We ran HSE06 on Mg3Pd20Si6 (space group F-43m) and found that its theoretical band gap is 0.00 eV.
When Zn2Al (space group Pmma) is calculated with r2SCAN, the energy of formation is 0.04 eV/atom.
When a (10-12) slab of TbY3Au2As4 (space group P63/mmc) is calculated with r2SCAN, the work function is 3.34 eV.
We ran r2SCAN on a (001) slab of Zn8Ga4TaSb3N16 (space group P-4) and found that its surface energy is 1.78 J/m2.
When Sr2GaAl (space group P63/mmc) is calculated with r2SCAN+rVV10, the net moment is 0.00 μB/atom.
We ran r2SCAN on CaAlCrO4 (space group Pnma) and found that its shear modulus is 124 GPa and its Young's modulus is 309 GPa.
We ran r2SCAN+D4 on Mo3S7Br4 (space group R-3m) and found that its net moment is 0.00 μB/atom.
When Cu16Zn7InSn8PTe7Se24 (space group Cm) is calculated with HSEsol, the theoretical band gap is 0.57 eV.
When Ca2Cu6Pt7AuO24 (space group P-1) is calculated with r2SCAN+U, the theoretical band gap is 0.35 eV.
When W2SeS3 (space group R3m) is calculated with r2SCAN+rVV10, the net moment is 0.00 μB/atom.
When Ag2CuAsS4 (space group Pmn21) is calculated with HSE06, the theoretical band gap is 1.22 eV.
When interstitial H in RhSb (space group Pnma) is calculated with r2SCAN (remark: in a cell of 16 atoms), the binding energy of one added H atom is -0.96 eV and the volume that one added H atom takes up is 5.1 Å³.
When Hf5Nb2C6O2 (space group R-3m) is calculated with r2SCAN, the shear modulus is 117 GPa and the Young's modulus is 273 GPa.
When the (100) surface of NiRuSi2 (space group P21) (no spin) is calculated with r2SCAN, the work function is 4.62 eV.
When Ag2CdGeTeSe3 (space group Cm) is calculated with r2SCAN+rVV10, the density is 5.84 g/cm³, the energy above competing phases is 40 meV/atom and the cohesive energy is 3.08 eV/atom.
We ran r2SCAN on Cs2Zr7Ta2C6Bi4 (space group R-3) and found that its energy of formation is -0.76 eV/atom.